Computed values

PBEsol run on TaNb3N4 (Pmm2) finished: bulk elastic modulus = 348 GPa
PET-OMAD-S (machine-learned potential) run on Ta3Ir2PdGaIn2 (No. 38) finished: bulk elastic modulus = 198 GPa
PBEsol run on AuAgBiSe3 (P21/m) finished: bulk elastic modulus = 37 GPa
PBEsol run on Cd2Zn3S4Se (No. 44) finished: bulk elastic modulus = 69 GPa
SevenNet-0 (machine-learned potential) run on RbLiZnO2 (No. 12) finished: bulk elastic modulus = 50 GPa
PET-MAD-S 1.6 (machine-learned potential) run on Na2CuAs (No. 63) finished: bulk elastic modulus = 32 GPa
r2SCAN run on Fe5Co4 (No. 139) finished: bulk elastic modulus = 195 GPa
PET-OMat-S (machine-learned potential) run on CaSc4Zn5 (No. 123) finished: bulk elastic modulus = 63 GPa
PBEsol run on Y3RhNi (No. 11) finished: bulk elastic modulus = 74 GPa
PBEsol run on BaSrCa4P4 (C2/m) (remark: doubtful: it relaxed to a cell whose proportions differ from the given one's by over 8%) finished: bulk elastic modulus = 43 GPa
SevenNet-l3i5 (machine-learned potential) run on MgIn2Ga (No. 119) finished: bulk elastic modulus = 39 GPa
MACE-MPA-0 (machine-learned potential) run on lanthanum yttriate (No. 148) finished: bulk elastic modulus = 117 GPa
PET-OMAD-S (machine-learned potential) run on SrPdP (No. 109) finished: bulk elastic modulus = 82 GPa
PBEsol run on Fe13Ir3 (P4/mmm) finished: bulk elastic modulus = 212 GPa
HSE06 run on Ag4Zn3 (No. 191) finished: bulk elastic modulus = 83 GPa
r2SCAN run on Co2ZnSi (No. 65) finished: bulk elastic modulus = 207 GPa
PET-OMAD-S (machine-learned potential) run on Pt6Zn8Al (No. 148) finished: bulk elastic modulus = 142 GPa
PBEsol run on Ti5AlPb2 (No. 140) finished: bulk elastic modulus = 115 GPa
MACE-MPA-0 (machine-learned potential) run on Zr5Sc3Si (No. 42) finished: bulk elastic modulus = 81 GPa
r2SCAN run on Mg3Se2S (No. 8) finished: bulk elastic modulus = 53 GPa
SG4 run on Ga4AsP2Bi (No. 111) finished: bulk elastic modulus = 66 GPa
r2SCAN run on SrAgAuSiTe3Se (P1) finished: bulk elastic modulus = 16 GPa
PBEsol run on Ti4N4SO (No. 8) finished: bulk elastic modulus = 63 GPa
r2SCAN run on K2AgAuSeS (No. 8) finished: bulk elastic modulus = 27 GPa